DFT results

compound  method  remark  activation energy from the adsorbed reactant [eV]
the reaction AlCl3F* → AlCl2F* + Cl* on Al-terminated Al3Ti(110)  rev-vdW-DF2  this method missed its lab check  0.00